Ga4PBi3 (space group R3m, no. 160) was studied in PET-MAD-S 1.6 (machine-learned potential), where its bulk modulus K equals 47 GPa.

Within r²SCAN, ThCr2Si2-type LaNi2As2 (ε_biax = -1.5% in the (001) plane) is found to have a frequency of the lowest Γ-point optical mode (negative values denote imaginary frequencies) of 26.25 1/cm.

Na2YBiO4 (space group P2/m, no. 10) was studied in r²SCAN (remark: without LO-TO splitting), where its highest-frequency Γ mode without LO–TO splitting equals 480 1/cm.

BaPbTe2 (space group R-3m, no. 166) was studied in HISS, where its theoretical band-gap energy equals 2.41 eV.